Calculated properties

Within DFT (r2SCAN), K2LiV5O14·5H2O (P-1) is found to have a NN O–H separation of 0.96 Å, a NN V–O separation of 1.59 Å, a NN Li–O separation of 2.06 Å and a NN K–O separation of 2.68 Å. FeRhF6 (P-31c) was studied in r²SCAN+U, where its main component V_zz of the EFG tensor at Fe equals -1.65 ×10²¹ V/m², its asymmetry parameter of the electric field gradient at Fe equals 0.00, its main component V_zz of the EFG tensor at Rh equals 0.196 ×10²¹ V/m², its asymmetry parameter of the electric field gradient at Rh equals 0.00, its main component V_zz of the EFG tensor at F equals 16.4 ×10²¹ V/m² and its asymmetry parameter of the electric field gradient at F equals 0.31. Ag7Au4Sb (C2/m, no. 12) was studied in DFT (r2SCAN), where its Im ε_inter at ħω = 0.5 eV equals 80, its Im ε_inter at ħω = 0.75 eV equals 61, its Im ε_inter at ħω = 1 eV equals 48, its Im ε_inter at ħω = 1.25 eV equals 35, its Im ε_inter at ħω = 1.5 eV equals 26 and its Im ε_inter at ħω = 2 eV equals 12. CsNpNbO6 (Imma) was studied in hybrid DFT (HSE06), where its calculated min. direct gap equals 3.25 eV. CsMn2InBr6 (C2/c, no. 15) was studied in r²SCAN+U+rVV10, where its maximum local spin magnetic moment μ_spin within a sphere equals 4.39 Bohr magnetons and its relative energy of the lowest-lying non-altermagnetic spin structure (lowest altermagnet taken as zero) equals -0.4 meV per magnetic atom. BaCu8Mg2V6O26 (Pm, no. 6) was studied in DFT (r2SCAN), where its VB effective density of states at 300 K equals 7.6e+19 cm^-3, its energy separation to the next valence band of the same spin equals 0.17 eV and its energy separation between the spin-up and spin-down valence-band maxima equals 0.11 eV. Within r²SCAN+U+rVV10, Rb2MnSnI6 (R-3) is found to have an effective mass of conduction electrons within the a–b plane of 0.47 m_0 and an effective electron mass in the c direction of 0.46 m_0. Within DFT (r2SCAN), WFeNiIr (I-4m2) is found to have a 5d-projected electron count per Ir site in the occupied bands of 7.9 and an occupied Ir 5d band centre relative to E_F of -3.96 eV.